| Formula | Space group | System | Method | Result | measured |
|---|---|---|---|---|---|
| HfRu₅Cu₂ | P3 | - | DFT (r2SCAN) | net magnetic moment 0.00 μB per atom | - |
| BaNi2HfO6 | Pmna | - | r²SCAN+U | density 7.17 g/cm³; energy above competing phases 96 meV/atom; states at Fermi level 0.25 per eV per atom | - |
| Mg₂NbN₃ | Cc | - | r²SCAN, Reuss's bound at 300 K | Reuss bulk modulus at 300 K by r2SCAN 150.7 GPa | - |
| Mg₂HfMoCo₄ | P4/mmm | double counting: fixed, bands: pbesol, kelvin: 600 | PBEsol+DMFT at 600 K with a fixed double counting | magnetic ions' share of the states at the poorer edge of the gap by DMFT, taken as 0 if there is no gap or a wide band sets it 0.00 % | - |
| La₂CuTiO₆ | I-4m2 | - | hybrid DFT (HSE06) | largest atomic moment 0.76 μB; magnetisation 0.00 T | - |
| AgGaSnO₂ | P1 | NM calculation | r²SCAN+rVV10 | density 7.65 g/cm³; cohesive energy 4.37 eV/atom; states at Fermi level 0.09 per eV per atom | - |
| MgSi3 | P21/m | - | DFT (r2SCAN) | volume 20.4 Å³ per atom | - |
| Cu₅AlO₄ | C2 | - | DFT (r2SCAN) | formation energy -1.04 eV per atom | - |
| KAl₂SbO₆ | C2/m | - | DFT (r2SCAN) | volume 13.1 Å³ per atom | - |
| Cu₃RuO₅ | P2₁/c | - | DFT (r2SCAN) | density 6.65 g/cm³; energy above competing phases 104 meV/atom; cohesive energy 4.38 eV/atom | - |
| CdZnSn₂Sb₄ | P-42c | - | r²SCAN+rVV10 | density 5.73 g/cm³; energy above competing phases 6 meV/atom; cohesive energy 2.70 eV/atom; states at Fermi level 0.02 per eV per atom | - |
| CaHg2Cl6 | P-31m | - | hybrid DFT (HSE06) | computed band gap 3.48 eV | - |
| MnRhBi₃ | Cmmm | - | r²SCAN+rVV10 | largest atomic moment 4.20 μB; magnetisation 0.00 T; size of the spin polarisation at Fermi level 0.00 %; lead of parallel spins over the best other order -25 meV per magnetic atom | - |
| copper zinc germanium sulfide | Pc | - | DFT (r2SCAN) | volume 18.6 Å³ per atom | - |
| BaMg₂SbAs | Pnma | - | HSE06+D3 | computed least direct gap 1.26 eV; density 4.71 g/cm³; energy above competing phases 8 meV/atom | - |
| Ag₂InSbO₆ | P-1 | - | r²SCAN+rVV10 | computed band gap 0.17 eV | - |
| ScFeAl | Imma | - | DFT (r2SCAN) | density 4.37 g/cm³; energy above competing phases 4 meV/atom; cohesive energy 4.46 eV/atom; states at Fermi level 0.69 per eV per atom | - |
| molybdenum triselenide | P2₁2₁2₁ | - | r²SCAN+rVV10 | net magnetic moment 0.00 μB per atom | - |
| Li₃Mg₂Ni₂RuO₈ | Cmm2 | transition: Néel | HSE06 fit to orders | Curie-Weiss temperature by the fit to orders in HSE06 -206 K | - |
| K₂Ba₂SCl₄ | Cmc2₁ | - | DFT (r2SCAN) | net magnetic moment 0.00 μB per atom | - |
| Co₂Rh(10-10) surface | P-3m1 | - | r²SCAN+rVV10 | work function 4.66 eV | - |
| ZnInTe | P-4m2 | - | r²SCAN+rVV10 | formation energy -0.25 eV per atom | - |
| dimolybdenum nitride | P6₃/mmc | NM calculation | DFT (r2SCAN) | computed band gap 0.00 eV | Mo2N (phase not stated): band gap 0 eV (a metal, no gap) |
| scandium monosilicide | Pmmn | - | DFT (r2SCAN) | density 3.21 g/cm³; energy above competing phases 106 meV/atom; cohesive energy 5.11 eV/atom; states at Fermi level 0.57 per eV per atom | ScSi (CrB type, Cmcm): density 3.36 g/cm³ |
| TaNb₇Mn₁₆Sn₈ | Pmm2 | - | DFT (r2SCAN) | bulk modulus 91 GPa | - |
| NaCuVF₇ | C2/c | - | hybrid DFT (HSE06) | computed least direct gap 3.63 eV; density 3.08 g/cm³; energy above competing phases -1 meV/atom | - |
| BaIn₂BiSb | P-3m1 | - | r²SCAN+rVV10 | density 6.38 g/cm³; cohesive energy 3.16 eV/atom; states at Fermi level 0.00 per eV per atom | - |
| lithium carbide(101) surface | Immm | - | DFT (r2SCAN) | ionization potential 5.72 eV | - |
| Ge₂SiO₆ | Pnnm | - | hybrid DFT (HSE06) | volume 8.8 Å³ per atom | - |
| ScHg2Sn | P4/mmm | (101) surface | r²SCAN+rVV10 | surface energy 0.97 J/m² | - |
| o'-phosphorus pentoxide | Pnma | - | r²SCAN+rVV10 | shear modulus 44 GPa; Young's modulus 101 GPa | P2O5 (amorphous): shear modulus 12.1 GPa, Young's modulus 31.4 GPa |
| Mn₆TeO₁₂ | R-3 | - | DFT (r2SCAN) | bulk modulus 181 GPa | - |